When β-CsSnBr3 is calculated with DFT-r2SCAN, the calculated band gap is 0.83 eV.
When monoclinic RbKMoCl4Br2 (C2, #5) (+2.4% uniaxial strain parallel to [001]) is calculated with HISS, the calculated band gap is 2.18 eV.
When Nb3SnS5Se3 (P3m1) (at 1 GPa) is calculated with vdW-DF2, the calculated band gap is 0.00 eV.
We ran DFT-HSE06 on monoclinic La2Zr2O7 (P21, #4) and found that its calculated band gap is 5.54 eV.